Calculated properties

1. amorphous form of InGaZnO$_4$, Zn atom (neighbours O at 1.90, 2.02, 2.04 and 2.32 Å; H at 1.78 Å; nearest metal Zn at 2.93 Å; 1.78 Å from the defect) at an O vacancy holding two H (charge +1; as two H on metals; the missing O was bonded to 2 In, 1 Ga and 1 Zn; nearest metals Ga at 2.1 Å, In at 2.2 Å, Zn at 2.3 Å, In at 2.5 Å and Zn at 3.2 Å): LAK on r2SCAN geometries (remark: a learned potential made the glass; the structure isn't a minimum in HSE06; the isotropic part lacks core polarization; this form is never the stable one in HSE06) ⁶⁷Zn isotropic hyperfine parameter A$_{iso}$ -32.5 MHz, smallest-magnitude principal component of the zinc-67 hyperfine interaction -17.3 MHz, ⁶⁷Zn hyperfine coupling A$_{yy}$ (intermediate-magnitude principal value) -35.0 MHz, ⁶⁷Zn HFC tensor principal value of greatest magnitude -45.2 MHz
2. amorphous ternary oxide containing gallium and zinc in a mole ratio of 1 to 2, Zn atom (neighbours O at 1.92, 1.95, 2.00 and 2.12 Å; nearest metal Zn at 2.77 Å; 5.04 Å from the defect) at an O vacancy (charge +1; the missing O was bonded to 1 Ga and 3 Zn; nearest metals Ga at 2.0 Å, Zn at 2.1 Å, Zn at 2.3 Å, Zn at 2.4 Å and Zn at 3.5 Å): r2SCAN (remark: not checked against measurements; a learned potential made the glass; the isotropic part lacks core polarization; this form is never the stable one in HSE06) ⁶⁷Zn isotropic hyperfine parameter A$_{iso}$ 17.3 MHz, smallest-magnitude principal component of the zinc-67 hyperfine interaction 16.5 MHz, ⁶⁷Zn hyperfine coupling A$_{yy}$ (intermediate-magnitude principal value) 16.9 MHz, ⁶⁷Zn HFC tensor principal value of greatest magnitude 18.6 MHz